orthorhombic K2AuP [Cmcm, orthorhombic], Au-site Pb, on 1 of 8 sublattice sites; SCAN (remark: doubtful: it includes the strain energy of another functional's geometry); substitutional energy 1.94 eV
hexagonal BaCuBi [P-6m2, hexagonal], Cu-site Cd, on 1 of 8 sublattice sites; r2SCAN; substitutional energy 0.07 eV